Computed values

* the reaction HCOOH* → HCOO* + H* on Ru(0001) precovered with 2.9 tmm per nm², 1.02 nm² cell, tmm: trimethylenemethane: optB88-vdW//rev-vdW-DF2 (remark: the same calculation in rev-vdW-DF2 missed its lab check on clean surfaces' barriers; the barrier may be too high, as the path starts above the reactants' lowest state; any barrier to entering the layer is left out) transition-state energy relative to the gas-phase reactant -0.04 eV